Cs2HfCl4F2 (space group C2/m) by r2SCAN+rVV10 shifted to the HSE06 gap -> static refractive index n(0) 1.69, ion-clamped dielectric constant 2.85, optical constant n at 589 nm 1.71, long-wavelength Δn 0.083, optical birefringence at 589 nm 0.092, V$_{d}$ 45
tetragonal CaRh$_{2}$SiP (space group I4mm) by r2SCAN -> ω$_{p}$ 3.69 eV, rms Fermi velocity ⟨v_F²⟩^(1/2) 3.94 ×10⁵ m/s, interconnect figure of merit ρλ 15.7 ×10⁻¹⁶ Ω m², smallest intraband plasma frequency 3.60 eV, ħω_p (max) 3.87 eV, ρ × λ (best axis) 15.5 ×10⁻¹⁶ Ω m²
Rb2Hg3UBr6 (space group C2/m) by r2SCAN+rVV10 -> μ$_{0M}$ 0.051 T
trigonal Zn$_{3}$In$_{2}$Se$_{6}$ (space group P3m1) by r2SCAN+rVV10 -> volume 25 Å^3/atom